Simulation summary

With DFT (PBEsol), we obtain for the band of the bend of OH bonded to Si (one mode per cell) at the reacting site before the step Hf-O-H* + SiH(NMe2)3 → Hf-O-SiH(NMe2)2* + HNMe2 (earlier: HfCl4 binds at O-H and loses Cl as HCl, then H2O replaces the grafted group's Cl with OH, releasing HCl (three times)) on α-cristobalite SiO2(101) with 4.9 single silanols per nm² (1.6 nm² cell) (remark: not checked against measurements) an infrared intensity (per cell, field normal to the surface) of 21 km/mol.